* Mn [Im-3m]: SevenNet-l3i5 (machine-learned potential) total-energy difference E − E_P4132 77.96 meV/atom